Simulation summary

Within TM, In substituting for Ga in Ir2ZnGa (Fm-3m) (1 in 8) (remark: doubtful: it includes the strain energy of another functional's geometry) is found to have a substitution energy E_sub of 1.14 eV.